Simulation summary

rev-vdW-DF2 predicts that Co(CH3CH(CH3)NC(CH2)NCH(CH3)CH3)(iPr-amd) adsorbed on Si-terminated CoSi2(111) (iPr-amd: N,N'-diisopropylacetamidinate) has a shortest bond from adsorbate Co to surface Si of 2.35 Å, a shortest bond from adsorbate Co to surface Co of 2.40 Å, a shortest bond from adsorbate C to surface Si of 1.99 Å, a shortest bond from adsorbate N to surface Si of 1.86 Å, a shortest bond from adsorbate N to surface Co of 2.12 Å and a longest C-C bond length within the adsorbate of 1.54 Å. HSE06-D3(BJ)//r2SCAN+rVV10 with a ωB97M-V cluster correction gives the etch step (*Ge)(*GeH)GeF2 + HF(g) → (*Ge)GeF3 + *GeH2 (HF breaking the Ge-Ge chain bond; once the site has reacted with 1 HF) on Ge(110) surface with each topmost Ge atom bonded to one H atom (simulation box with 1.36 nm² in-plane area) (remark: not checked against measurements) an adsorption energy before reaction (negative if bound) of -0.28 eV and a reaction energy (from the separated reactants to the product) of 0.05 eV. transition-state theory on optB88-vdW//r2SCAN+rVV10 predicts that the reaction [C2H3O2]* + Mo(PhEt)2 → [C2H3O2]Mo(PhEt)* + PhEt (Mo(PhEt)2 = bis(ethylbenzene)molybdenum) at a full inhibitor layer of acetic acid (bound by AcOH + NH2* → C2H3O2* + NH3; 4.3 per nm²) on amorphous Si3N4 with surface densities of 4.3 NH2 and 4.3 NH per nm² (in-plane cell area 1.16 nm², pressure of the gas 10 Pa) (remark: not checked against measurements; crowded by its periodic images; from a constrained structure, not a true saddle; its edge-sharing tetrahedra may be unusually reactive; one patch of a glass that a learned potential made; the slab has a lower form; the top may be a constrained point on the way into the layer; with estimated vibrations) has a log10 of the net rate per site in s⁻¹, ignoring competing reactions (150 °C) of -17.8, a log10 of the net rate per site in s⁻¹, ignoring competing reactions (250 °C) of -15.0 and a log10 of the net rate per site in s⁻¹, ignoring competing reactions (350 °C) of -13.0. RPBE gives Mn migration along the Ti-terminated Cu(111)/TiN(111) coincidence interface (4:3 lattice match, 30° rotation, strains of -2.4% and -2.4% in TiN) (remark: the same calculation in r2SCAN missed its lab check; an idealized interface; may depend on the cell's width) an activation energy in the easiest direction minus the bulk's of -0.37 eV and an activation energy in the easiest direction minus the bulk's, plus the segregation energy of -0.42 eV. r2SCAN+rVV10 gives MeOH adsorbed on bare anatase TiO2(101) (coverage 0.86 per nm², intact) a shortest bond from adsorbate O to surface Ti of 2.20 Å, a largest change in C-O bond length on adsorption of 0.018 Å, a largest change in O-H bond length on adsorption of 0.010 Å and a largest change in C-H bond length on adsorption of -0.008 Å. hybrid DFT (HSE06) predicts that oxygen vacancy with incorporated fluorine near the interface of amorphous SiO2 on amorphous InGaZnO4, model 2 (3.4 Å from interface 2 on the amorphous InGaZnO4 side) (remark: one site in one model; shallow levels aren't counted) has a stable charge across the gap of amorphous InGaZnO4 of 1 e. DFT (r2SCAN) predicts that Si-site-doped SiGe (F-43m) with 3.7×10²⁰ Ga atoms per cm³ (1.56% of that sublattice) (ordered alloy, neutral dopants in a periodic supercell, undoped r2SCAN lattice parameters) (remark: not checked against measurements) has a change from spin-orbit coupling in the Fermi level's depth in the band (undoped host with as many holes in rigid bands) of 0.053 eV. DFT (r2SCAN) predicts that ZrNi2Al5 (I4/mmm, tetragonal) (remark: not checked against measurements) has a ballistic conductance per area (across the (001) plane) of 0.300 ×10¹⁵ S/m², a ballistic conductance per area (across the (100) plane) of 0.514 ×10¹⁵ S/m², a ballistic conductance per area (across the (110) plane) of 0.520 ×10¹⁵ S/m², a ballistic conductance per area (across the (101) plane) of 0.501 ×10¹⁵ S/m², a ballistic conductance per area (across the (111) plane) of 0.513 ×10¹⁵ S/m² and a ballistic conductance per area (mean over all planes) of 0.449 ×10¹⁵ S/m². PBEsol on r2SCAN+rVV10 geometries gives a free-standing ZrO2 slab (parent phase: monoclinic P21/c, orientation: (-101), cation layers: 10) (bare surfaces) (remark: not checked against measurements) a surface energy (mean of both faces) of 1.34 J/m², an energy relative to the bulk monoclinic (P21/c) phase of 295.9 meV per cation and a magnitude of the difference between its faces' vacuum levels of 0.00 eV. HSE06 ΔSCF on r2SCAN+rVV10 geometries predicts that a C atom (in C8H26N4Zr; bonded to 3 H and N; one of 8 alike) of reacted Zr(NMe2)4 (turned into C8H26N4Zr (with H2 from the slab, on O)) on α-cristobalite SiO2(101) with 4.9 single silanols per nm² (coverage 0.61 per nm²) (remark: not checked against measurements; other products may be lower) has a core-level C 1s binding-energy shift (relative to C bonded to 3 H and N in gaseous Zr(NMe2)4) of 0.40 eV. PBE0-D3(BJ)//ωB97X-D3(BJ) gives the reactant complex of the gas-phase ligand exchange Pt(acac)2 + Zn(C2H5)2 → Pt(C2H5)(acac) + Zn(C2H5)(acac) (singlet; acac: acetylacetonate) (remark: not checked against measurements) an enthalpy at 298 K relative to the separated reactants of -50.5 kJ/mol. rev-vdW-DF2 predicts that the reaction Al(N(CH3)2)* + H* → Al* + HN(CH3)2* on Al-terminated θ-CuAl2(001) (remark: this method missed its lab check; the saddle is only one stage's, and another may be higher; DFT didn't follow the whole path) has an activation barrier from the separately adsorbed reactants of 1.30 eV. rev-vdW-DF2 gives Cu self-diffusion along the coincidence interface of Cu(111) with two sheets of 2H-MoS2 (matched at 19:12 surface cells, rotated by 6.6°, MoS2 strained by -0.2% and -0.2%) (remark: the same calculation in r2SCAN missed its lab check; an idealized interface) a formation energy of the Cu vacancy of 0.42 eV and a formation energy of the Cu self-interstitial of 1.30 eV. HSE06 (partly with r2SCAN force constants) + T-matrix and Boltzmann transport predicts that interstitial sodium (Na_{i}) in 4H-SiC (polytype 4H, defect charge +1, defect conc. 1E20/cm3, excl. free-carrier scattering) (remark: the same calculation in r2SCAN missed its lab check on dopants that give free carriers; the defect's scattering is probably a little low; from a small supercell, whose images affect the defect strongly) has a mean phonon-defect scattering rate from the force-constant change alone (2 THz) of 0.049 ns⁻¹, a mean phonon-defect scattering rate from the force-constant change alone (3 THz) of 0.26 ns⁻¹, a mean phonon-defect scattering rate from the force-constant change alone (4 THz) of 0.86 ns⁻¹, a mean phonon-defect scattering rate from the force-constant change alone (6 THz) of 5.2 ns⁻¹, a mean phonon-defect scattering rate from the force-constant change alone (8 THz) of 35 ns⁻¹ and a mean phonon-defect scattering rate from the force-constant change alone (12 THz) of 120 ns⁻¹. PBEsol (partly with r2SCAN force constants) + T-matrix and Boltzmann transport gives interstitial O in zinc-blende GaP (F-43m) (charge -2, no free-carrier scattering, 1e20 defects/cm³) (remark: the same calculation in r2SCAN missed its lab check on dopants that give free carriers; the defect's scattering is probably a little low) a lattice thermal conductivity at 300 K (free paths limited by boundaries to 20 nm) of 5.69 W/(m K), a lattice thermal conductivity at 300 K (free paths limited by boundaries to 100 nm) of 11.3 W/(m K) and a lattice thermal conductivity at 300 K (free paths limited by boundaries to 1000 nm) of 21.4 W/(m K). HSE06 (partly with r2SCAN force constants) + T-matrix gives gold at the gallium position (AuGa) in GaAs (q = -2) (remark: not checked against measurements; the defect's scattering is probably a little low; a weak resonance can come from the cell's size; from a small supercell, whose images affect the defect strongly) a resonant phonon-scattering frequency of 1.3 THz. r2SCAN+rVV10 predicts that wz-GaN:Be,Ti with 12.5% Be and 12.5% Ti as percentages of all cation sites (relaxed lattice parameters and positions (zero stress), one Ga36Be6Ti6N48 SQS, no configurational averaging) (remark: not checked against measurements) has an electromechanical coupling kt² of 2.8 %. r2SCAN+rVV10//rev-vdW-DF2 gives atomic F adsorbed on Si-terminated NiSi2(111) (remark: the same calculation in rev-vdW-DF2 missed its lab check on binding energies) a harmonic free energy of adsorption at 10 Pa (200 °C) of -4.33 eV, a harmonic free energy of adsorption at 10 Pa (300 °C) of -4.12 eV and a harmonic free energy of adsorption at 10 Pa (400 °C) of -3.92 eV. ωB97M-V//ωB97X-D3(BJ) predicts that gaseous Y(SH)3 (name: tris(sulfanyl)yttrium) (remark: not checked against measurements) has a vertical ionization energy of 9.83 eV, an adiabatic ionization energy of 8.81 eV, a vertical electron affinity of 1.02 eV, an adiabatic electron affinity of 1.25 eV and an anion vertical detachment energy of 1.57 eV. HISS predicts that interstitial iron neighboring interstitial hydrogen (Fe_{i}–H_{i}) in Si (M_tot = 3 μ_B at q = +2, M_tot = 2 μ_B at q = +1, metastable state at q = +2) (remark: this method missed its lab check) has a transition level above valence band (+2/+1) of 0.40 eV and a transition level below conduction band (+2/+1) of 1.02 eV. r2SCAN on HSE06 geometries gives interstitial titanium (Ti_{i}) in GaN (charge +3, spin 1/2, about Cs symmetry, nucleus: Ti with 6 N at 1.83 to 2.68 Å and 5 Ga at 2.46 to 2.58 Å, part of the defect and with the most spin) a net spin on the atom (in its Voronoi cell) of 0.812 electrons. rev-vdW-DF2 gives RuO(hfac) adsorbed on the Ru(0001) surface (hfac: hexafluoroacetylacetonate) (remark: this method missed its lab check) a formation energy (against Ru(s), H2O(g), CH4(g), HF(g) and H2(g)) of 8.73 eV. LAK on r2SCAN geometries gives Si3Ge (P-4m2) with B on 2.08% of the Si sites (7.5×10²⁰ cm⁻³) (ordered alloy, periodic array of neutral dopants, site beside 4 Si, at the undoped r2SCAN lattice, site symmetry -42m, no spin-orbit coupling) (remark: not checked against measurements; another form is close in energy, and other methods may prefer it) a dopant scattering potential for holes (rms matrix element times cell volume, between states 0.57 Å⁻¹ apart and 0.32 eV from the band edge) of 35 eV Å³. r2SCAN with HSE06 band edges gives gold at the aluminum position (AuAl) in AlN (at the chemical-potential limit giving the lowest formation energy, Δμ(Au) = 0 eV, Δμ(Al) = -2.23 eV (elemental references)) (remark: not checked against measurements) a formation energy with Fermi level at valence band top (charge +2) of 4.70 eV, a formation energy with Fermi level at valence band top (charge +1) of 5.00 eV, a formation energy with Fermi level at valence band top (charge 0) of 6.42 eV, a formation energy with Fermi level at valence band top (charge -1) of 8.62 eV, a formation energy with Fermi level at valence band top (charge -2) of 11.59 eV and a formation energy with Fermi level in mid gap of 5.82 eV.